DFT results

Compound & Symmetry & System & Functional & Remark & Result \\
\hline
NaMo2P4O14 & No. 1 & - & r²SCAN+U & - & shear modulus of elasticity 32 GPa; modulus of elasticity 82 GPa \\
SnMn2CaO6 & No. 146 & transition: Curie & HSE06 fit to orders, Monte Carlo & - & Curie temperature TC from exchange parameters fitted to HSE06 energies of magnetic configurations 153 K \\
Cu2MnI4 & I-42m & - & derived from the RPA on the spins' coupling (on r²SCAN+U's orbitals) & too small to rank the orders & EFM − E_AFM for the lowest antiparallel configuration (RPA) -0.4 meV per magnetic atom \\
Al2Cu4Ce & No. 139 & - & r2SCAN meta-GGA & - & theoretical density 7.00 g/cm^3; energy relative to competing phases 24 meV per atom; cohesive energy 4.14 eV atom⁻¹; total DOS at the Fermi energy 0.57 per eV per atom \\